{"compound": "LiBiCl4", "space_group": "C2/m", "method": "MACE-MPA-0+D3(BJ) (machine-learned potential)", "volume [A^3/atom]": 26}
{"compound": "Sn2GeSiO8", "space_group": "Pm", "system": "(001) plane strained biaxially by +0.5%", "method": "MACE-MPA-0 (machine-learned potential)", "elastic strain energy [meV per atom]": 0.504, "average in-plane stress (tensile positive) [GPa]": 1.516}